DFT results

At the PET-OMat-S (machine-learned potential) level, W2MoCrC4 (space group Pmm2) (Pmm2 order with 67% unlike pairs) shows an energy relative to the Pmm2 ordering with 44% unlike pairs of -2.840 meV per atom.